{"formula": "Y2Zn2Al", "sg": "P4/mbm", "case": "(100) surface, 13.8 Å film", "xc": "rMS-RPBEl", "remark": "doubtful: it includes the strain energy of another functional's geometry", "surface energy [J/m2]": 1.22}
{"formula": "BaIn2Te4(100) surface", "sg": "I422", "case": "8.5 Å film", "xc": "DFT-LDA", "remark": "doubtful: it includes the strain energy of another functional's geometry", "surface energy [J/m2]": 0.28}
{"formula": "CuGeAsS(11-20) surface", "sg": "R3m", "case": "9.6 Å film", "xc": "r²SCAN-L", "remark": "doubtful: it includes the strain energy of another functional's geometry", "surface energy [J/m2]": 0.58}
{"formula": "Ir7Rh2(0001) surface", "sg": "P-31m", "case": "13.2 Å film", "xc": "DFT (PBEsol)", "surface energy [J/m2]": 2.65}
{"formula": "Rb2Co2NiS4(110) surface", "sg": "Fmmm", "case": "9.8 Å film", "xc": "HSE12s", "remark": "doubtful: it includes the strain energy of another functional's geometry", "surface energy [J/m2]": 0.56}
{"formula": "Ru2Ir3Co2(100) surface", "sg": "C2/m", "case": "13.0 Å film", "xc": "DFT (PBEsol)", "surface energy [J/m2]": 2.85}
{"formula": "TiMo", "sg": "Pmmn", "case": "(010) surface, 4.4 Å film", "xc": "HSE06 hybrid DFT", "remark": "doubtful: it includes the strain energy of another functional's geometry", "surface energy [J/m2]": 2.54}
{"formula": "SrO2", "sg": "C2/c", "case": "(010) surface, 7.6 Å film", "xc": "r2SCAN meta-GGA", "surface energy [J/m2]": 1.08}